formula & system & functional & remark & result \\
\hline
low-cristobalite SiO2 (101) facet terminated by single silanols at 4.9/nm² & O atom (in C10H24N3O3W; bonded to H and O; accepting 2 H bonds from O, donating an H bond to O) of the adsorbed product of the step O-W(NtBu)2(NMe2)* + O3 → O-W(NtBu)2(NMeCH2-OOOH)* (earlier: W(NtBu)2(NMe2)2 binds at O-H and loses NMe2 as HNMe2), adsorbed at a surface density of 0.61 × 10¹⁴ per cm² & r2SCAN ΔSCF on r2SCAN+rVV10 geometries & not checked against measurements; the product may have lower forms & O 1s BE shift due to initial-state effects (reference: O attached to one O in an isolated O3 molecule) -0.71 eV \\
hydroxylated m-HfO2(-111) with 2.3 terminal OH, 2.3 bridging OH and 2.3 H2O per nm² & O atom (bonded to Ru; one of 2 alike) of intact adsorbed RuO4, adsorbed at a surface density of 0.76 × 10¹⁴ per cm² & r2SCAN ΔSCF on r2SCAN+rVV10 geometries & its lab check passed, but had no case like this; a bond of the surface opens & ΔBE_initial(O 1s) vs. substrate peak 2.55 eV \\